Simulation summary

| crystal | symmetry | case | theory | remark | result | experiment |
|---|---|---|---|---|---|---|
| In₂AlNAs₂ | I4̄m2 | -0.5% biaxial strain in the (001) plane | DFT (PBEsol) | - | cell volume per atom 22 Å³ per atom | - |
| intermetallic La₃FeBi | R3m | - | hybrid DFT (HSE06) | - | N(E) within ~0.2 eV of E_F 0.684 states/eV per atom | - |
| iron rhodium cobalt silicide (FeRhCoSi) | F4̄3m | -2% uniaxial strain along [001] | DFT (PBEsol) | - | cell volume per atom 12 Å³ per atom | - |
| InAl₂P₂N | I4̄m2 | - | DFT (PBEsol) | - | S-wave velocity of the polycrystalline material 3.387 km s⁻¹; elastic Debye temperature θ_D 432.9 K | - |
| kesterite-type Cu₂CdSnS₄ | - | - | hybrid DFT (HSE06) | - | computed bandgap energy 1.0 eV | Cu2CdSnS4 (tetragonal, I-42m): band gap = 1.4 eV |
| zinc yttrium oxide (ZnY₂O₄) | Cmcm | - | hybrid DFT (HSE06) | - | computed bandgap energy 4.4 eV | - |
| InGa₃Te₃Se | P3m1 | +1.5% biaxial strain in the (0001) plane | PET-OMat-S+D3(BJ) (machine-learned potential) | without LO-TO splitting | highest optical phonon frequency at Γ 274 cm⁻¹ | - |
| GeSbSe₃ | R3̄ | - | PBEsol+D3(BJ) | - | cell volume per atom 24 Å³ per atom | - |